Calculated properties

CdHgZnS3 [P3m1] was studied in PBEsol, where its E_form equals -0.51 eV per atom.

AlIn2B2As5 [Cm] was studied in PBEsol+D3(BJ) (remark: doubtful: it includes the strain energy of another functional's geometry), where its E_form equals 0.05 eV per atom.